SnCl4 adsorbed on α-cristobalite SiO2(101) with 2.4 × 10¹⁴ OSiMe3 and 2.4 × 10¹⁴ OH per cm², molecular adsorbate, areal density 0.61 nm⁻² by rev-vdW-DF2//r2SCAN+rVV10 (remark: not checked against measurements; distant slab atoms move, so it may depend on the cell's size; one of several forms of this termination) → energy of adsorption, negative when adsorption is favorable -0.40 eV
BCl3 adsorption on chlorinated monoclinic HfO2(-111) bearing 2.3 μ1-Cl and 6.9 μ2-Cl per nm², molecular adsorbate, areal density 0.76 nm⁻² by r2SCAN+rVV10 (remark: not checked against measurements) → energy of adsorption, negative when adsorption is favorable -0.35 eV
RuCp2 adsorbed on Al-terminated RuAl(100) by RPBE//rev-vdW-DF2 (remark: the same calculation in rev-vdW-DF2 missed its lab check) → Ead (negative = bound) 0.15 eV, energy of formation from Ru(s), CH4(g) and H2(g) 13.14 eV
HCl adsorbed at the bare (1-102) face of α-Al2O3, molecular adsorbate, areal density 0.82 nm⁻² by RPBE-D3//r2SCAN+rVV10 (remark: not checked against measurements; at best metastable, as a reacted form is lower in r2SCAN+rVV10) → energy of adsorption, negative when adsorption is favorable -0.43 eV
CF4 adsorbed on bare rutile-phase TiO2(110), molecular adsorbate, areal density 0.87 nm⁻² by rev-vdW-DF2//r2SCAN+rVV10 (remark: not checked against measurements; depends on the slab's thickness) → energy of adsorption, negative when adsorption is favorable -0.28 eV
cyclo[CH2CH2CH2CH2CH2CH2] adsorbed on Mo/N-terminated β-Mo2N(001) by RPBE//rev-vdW-DF2 (remark: the same calculation in rev-vdW-DF2 missed its lab check) → Ead (negative = bound) 0.39 eV, ΔE_form (ref. CH4(g) and H2(g)) 5.10 eV
atomic N adsorbed on bare Cu(100), coverage 0.99 per nm² by r2SCAN+rVV10 (remark: this method missed its lab check) → energy of adsorption, negative when adsorption is favorable -4.63 eV, adsorption energy E_ads, with ½ E(N2) as the adsorbate reference 0.16 eV
N(CH3)3* on W(110) by rev-vdW-DF2 (remark: this method missed its lab check) → Ead (negative = bound) -1.23 eV, E_form (ref. CH4(g), NH3(g), H2(g)) 1.39 eV
clean NiAl(110) with adsorbed Ni(CO)4, molecular adsorbate, areal density 1.08 nm⁻² by vdW-DF2 (remark: the same calculation in r2SCAN+rVV10 missed its lab check; partly dissociated, with a bond stretched by over 18%; at best metastable, as a reacted form is lower in r2SCAN+rVV10) → energy of adsorption, negative when adsorption is favorable -0.46 eV
Hf(NMe2)4 adsorbed on hydroxylated monoclinic ZrO2(-111), with 4.5 bridging OH per nm², molecular adsorbate, areal density 0.75 nm⁻² by r2SCAN+rVV10 (remark: not checked against measurements; a bond of the surface opens) → energy of adsorption, negative when adsorption is favorable -2.99 eV
cyclo[CH2CH2CH2CH2CH2] adsorbed on Al-terminated θ-CuAl2(001) by optB88-vdW//rev-vdW-DF2 (remark: the same calculation in rev-vdW-DF2 missed its lab check) → Ead (negative = bound) -0.47 eV, ΔE_form (ref. CH4(g) and H2(g)) 3.00 eV
RuO4* on Ru(10-15) by optB88-vdW//rev-vdW-DF2 (remark: the same calculation in rev-vdW-DF2 missed its lab check) → Ead (negative = bound) -6.55 eV, energy of formation from Ru(s), H2O(g) and H2(g) -0.46 eV
SiCl4 adsorbed on Cl-terminated Ge(111), with one Cl on each top Ge atom, molecular adsorbate, areal density 0.80 nm⁻² by ωB97M-V//r2SCAN+rVV10 (remark: not checked against measurements) → energy of adsorption, negative when adsorption is favorable -0.33 eV
tricarbonyl(2,3-dimethylbutadiene)ruthenium adsorbed on Si(100)-(2×1), with one H on each dimer atom, molecular adsorbate, areal density 0.85 nm⁻² by RPBE-D3//r2SCAN+rVV10 (remark: not checked against measurements) → energy of adsorption, negative when adsorption is favorable -0.50 eV
MoH2Cp2 adsorbed on Mo(110) precovered with 11.4 O per nm², 1.75 nm² cell by rev-vdW-DF2 (remark: this method missed its lab check on clean surfaces; the layer has a lower arrangement that the search missed) → Ead (negative = bound) -1.99 eV
NH3 on the Si-terminated (110) surface of Mo5Si3 by r2SCAN+rVV10//rev-vdW-DF2 (remark: the same calculation in rev-vdW-DF2 missed its lab check) → Ead (negative = bound) -1.01 eV
NiCp2 adsorbed on Ni/Si-terminated NiSi(111) precovered with 1.3 (Cp) per nm², periodic surface cell of 1.54 square nanometres by rev-vdW-DF2 (remark: this method missed its lab check on clean surfaces) → Ead (negative = bound) -1.53 eV, adsorption energy penalty vs. the clean surface (positive = weaker binding) 0.37 eV
surface-bound SiBr2Cl2 on (10-11)-oriented hexagonal MoSi2 with silicon termination by r2SCAN+rVV10//rev-vdW-DF2 (remark: the same calculation in rev-vdW-DF2 missed its lab check) → Ead (negative = bound) -0.51 eV, ΔE_form (ref. HCl(g), SiH4(g), HBr(g), H2(g)) -3.73 eV
SiCl3N(CH3)2(ads) on TiSi(210) (Si-term., b < c < a) by r2SCAN+rVV10//rev-vdW-DF2 (remark: the same calculation in rev-vdW-DF2 missed its lab check) → Ead (negative = bound) -0.90 eV, formation energy with respect to gaseous CH4, NH3, SiH4, HCl and H2 -1.91 eV
Al(N(CH3)2)2(CH3O) adsorbed on Al-terminated Al3Ta(110) by rev-vdW-DF2 (remark: this method missed its lab check) → Ead (negative = bound) -3.42 eV, ΔEf (vs. Al(s), CH4(g), NH3(g), H2O(g), H2(g)) 0.33 eV
SiCl4 adsorbed on bare GaN(10-10), coverage 1.01 per nm², intact by r2SCAN+rVV10 (remark: not checked against measurements; at best metastable, as a reacted form is lower in r2SCAN+rVV10) → energy of adsorption, negative when adsorption is favorable -0.65 eV
EtCpH adsorbed on Si-terminated CoSi2(111), EtCpH: 1-ethylcyclopentadiene by RPBE//rev-vdW-DF2 (remark: the same calculation in rev-vdW-DF2 missed its lab check) → Ead (negative = bound) 0.34 eV, ΔE_form (ref. CH4(g) and H2(g)) 8.29 eV
MgCp2 adsorbed on Si0.5Ge0.5(100)-(2×1), with one Cl on each dimer atom, molecular adsorbate, areal density 0.82 nm⁻² by r2SCAN+rVV10 (remark: not checked against measurements; one random arrangement of the alloy; at best metastable, as a reacted form is lower in r2SCAN+rVV10) → energy of adsorption, negative when adsorption is favorable -0.50 eV
O2 adsorbed on Ir(111) precovered with 5.8 O per nm², 1.03 nm² cell by RPBE//rev-vdW-DF2 (remark: the same calculation in rev-vdW-DF2 missed its lab check on clean surfaces) → Ead (negative = bound) -0.55 eV, adsorption energy penalty vs. the clean surface (positive = weaker binding) 0.32 eV
H2O adsorbed on GaAs(100)-(2×2), ending in As dimers with one H each, molecular adsorbate, areal density 0.78 nm⁻² by RPBE-D3//r2SCAN+rVV10 (remark: not checked against measurements) → energy of adsorption, negative when adsorption is favorable -0.27 eV
CH3CH(CH3)CH3 adsorbed on Al3Sc(111) exposing both Al and Sc atoms by optB88-vdW//rev-vdW-DF2 (remark: the same calculation in rev-vdW-DF2 missed its lab check) → Ead (negative = bound) -0.52 eV, ΔE_form (ref. CH4(g) and H2(g)) 1.38 eV
SiCl2 adsorbed on bare C54-TiSi2(001), coverage 0.64 per nm², intact by optB88-vdW (remark: not checked against measurements; the thin slab distorts; the surface is metastable, as it has a lower form; at best metastable, as a reacted form is lower in r2SCAN+rVV10) → energy of adsorption, negative when adsorption is favorable -2.77 eV
BH2Cl* on Rh(111) by r2SCAN+rVV10//rev-vdW-DF2 (remark: the same calculation in rev-vdW-DF2 missed its lab check; some starts fell apart, so it may be short-lived; the slab's lower magnetic state isn't used) → Ead (negative = bound) -2.69 eV, E_form (ref. BH3(g), HCl(g), H2(g)) -3.63 eV